First-principles data

Compound; Case; Method; Remark; Arrhenius activation energy of the reaction from the adsorbed state (250 °C) [eV]; Log10 of the rate constant of the reaction from the adsorbed state in s⁻¹ (250 °C); Log10 of the reverse rate constant in s⁻¹ (250 °C); Log10 of the reaction probability per collision (250 °C)
amorphous Si3N4 with 4.3 NH2 and 4.3 NH per nm²; "reaction N-H* + HfCp(OMe)3 → N-Hf(C5H5)(OMe)2* + MeOH (HfCp(OMe)3 = (cyclopentadienyl)trimethoxohafnium) at a full inhibitor layer of acetic acid (bound by AcOH + NH2* → C2H3O2* + NH3; 4.3 per nm²), 1.16 nm² cell, gas at 10 Pa"; transition-state theory on ωB97M-V//r2SCAN+rVV10; "not checked against measurements; its edge-sharing tetrahedra may be unusually reactive; one patch of a glass that a learned potential made; the slab has a lower form; with estimated vibrations"; 1.39; -0.3; 9.1; -15.5
model SiOCH: methylated a-SiO₂, 2.8 Si-CH₃ nm⁻², 1.4 OH nm⁻²; "reaction C2H3O2* + NH3 → AcOH + NH2* at a full inhibitor layer of acetic acid (bound by AcOH + OH* → C2H3O2* + H2O; 0.7 per nm²), 10 Pa gas pressure, 1.45 nm² cell"; transition-state theory on HSE06-D3(BJ)//r2SCAN+rVV10; "r2SCAN+rVV10 missed its lab check on layers' densities and losses; one patch of a glass that a learned potential made; the slab may have a lower form"; 0.57; 7.0; 8.3; -7.7